DFT results

zircon-type ScAsO4 [I41/amd] by r2SCAN -> average on-site IFC (Sc) 212 N/m, average on-site IFC (As) 799 N/m, average on-site IFC (O) 279 N/m